Q: What does DFT (PBEsol) give for La2Co2BC3 in P1?
A: The energy of mixing from LaCoC2 and LaCoB2 in the Cc structure is -4.054 meV/atom.